According to MGGAC, Pb4Zn2S3Se3 (space group P3m1) has a hole eff. mass (directional harmonic avg.) of 0.787 m0.
According to PET-MAD-S 1.6 (machine-learned potential), Si2Se3O (space group C2) (remark: doubtful: the cell and its end members may not have kept one structure) has a mixing energy relative to SiO2 and SiSe2 in the I-42d structure of 119.1 meV per atom.
At the PET-OMat-S (machine-learned potential) level, the barium magnesium cadmium germanide BaMgCdGe2 (space group F222) shows a V/N of 25.5 Å³ per atom.
At the BLYP level, CaYNO (space group P4/mmm) shows a formation enthalpy of -2.65 eV per atom.
At the SevenNet-0 (machine-learned potential) level, K3H2F (space group I4/mmm) shows an elastic stiffness coefficient c44 of 9.24 GPa, a νH of 0.295, a polycrystalline longitudinal elastic wave velocity vl of 4.681 km s⁻¹, a polycrystalline transverse sound velocity of 2.524 km s⁻¹ and a Debye temperature derived from elastic moduli of 302.1 K.
According to evGW0@PBEsol, cubic potassium trifluorozincate (-1.5% biaxial strain in the (001) plane) has a computed band gap of 8.43 eV.
At the r²SCAN+D3(BJ)-ATM level, BaCaMg (space group I4mm) (+2% biaxial strain in the (110) plane) shows a V/N of 42.7 Å³ per atom.
According to BEEF-vdW, tau-manganese aluminum (space group P4/mmm) (+1% uniaxial strain along [100]) has a V/N of 13.3 Å³ per atom.
According to DFT (LDA), PtCu2Al (space group P4/mmm) has an average DOS within approximately ±0.2 eV of the Fermi level of 0.386 states/eV per atom, an average vF of 6.467 10⁵ m/s, an arithmetic mean of the Voigt and Reuss shear moduli of 70.50 GPa, an E_VRH of 189.7 GPa, an elastic stiffness coefficient c11 of 264.8 GPa and an elastic stiffness coefficient c12 of 191.7 GPa.
According to DFT (LDA), the copper indium tin sulfide CuInSnS4 (space group I-4) has a V/N of 22.1 Å³ per atom.
According to DFT-r2SCAN, ordered BeS0.2Se0.8 (space group R3m) has a hole eff. mass (directional harmonic avg.) of 0.411 m0.
According to vdW-DF-C09, FeAuF6 (space group R-3) has a maximum local spin moment of 3.690 Bohr magnetons.